Q: What does r²SCAN+rVV10 give for CsCl-type TiIr?
A: The E_form is -0.83 eV atom⁻¹.

Q: What does PET-OMat-S+D3(BJ) (machine-learned potential) give for Li2ZnSc2Se4S [Cm]?
A: The E_form is -1.29 eV atom⁻¹.

Task: estimate the DFT-r2SCAN result for In6PAs4Sb [P3m1].
Answer: E_form -0.33 eV atom⁻¹

Q: What does PET-MAD-S 1.6 (machine-learned potential) give for Cd2Zn3S4Se [I-4m2]?
A: The E_form is -0.91 eV atom⁻¹.

Task: estimate the MS2 result for ZrPdAuSn [F-43m] (remark: doubtful: it includes the strain energy of another functional's geometry).
Answer: E_form -0.63 eV atom⁻¹

Q: What does DFT-HSE06 give for BaSrPCl [R3m]?
A: The E_form is -1.81 eV atom⁻¹.

Task: estimate the DFT (LDA) result for CuAg [P-6m2].
Answer: E_form 0.13 eV atom⁻¹

Task: estimate the HSE06+D3(BJ) result for BiSbAs2 [R3m].
Answer: E_form 0.03 eV atom⁻¹